Q: What does r2SCAN give for cubic cadmium pyroniobate (Cd2Nb2O7) (Fd-3m)?
A: The magnetic moment is 0.00 μB per atom.

Task: estimate the HSE06 result for CaV5O7 (Cmcm).
Answer: theoretical lowest direct bandgap 1.64 eV, density ρ 5.06 g/cm³ and energy relative to competing phases 21 meV/atom